DFT results

At the PET-MAD, by classical dynamics level, sodium zinc oxide (Na2ZnO2) (No. 60) (element: Na, temperature: 600, vacancies: 2) shows a log σ_ion (or upper bound) for Na from uMLIP MD at T = 600 K and 2% Na-site vacancy concentration of -0.16 S/cm and an Arrhenius barrier E_act for Na diffusion at a vacancy fraction of 2% on Na sites, by MD with a universal ML force field of 0.05 eV.